Simulation summary

compound	symmetry	theory	remark	highest Γ-point phonon frequency [1/cm]
VCu3	P6_3/mmc, #194	DFT-PBEsol	not the ground state; without LO-TO splitting	276
SnMgS2	I-42d, #122	DFT-PBEsol	without LO-TO splitting	329
InGaMgSe4	R3m, #160	SevenNet-l3i5 (machine-learned potential)	without LO-TO splitting	319
BaCoRh4P2	Immm, #71	PET-OMat-S (machine-learned potential)	without LO-TO splitting	405